First-principles data

formula	symmetry	functional	remark	relative energy E_rel (reference: P3221 structure) [meV atom⁻¹]
alpha-quartz GeO2	P3121	DFT-PBEsol	-	0.00
SiO2	I41/amd, #141	r2SCAN+D3(BJ)	doubtful: it includes the strain energy of another functional's geometry	175.4
Se	C2/m	PBE+D3(BJ)	-	98.47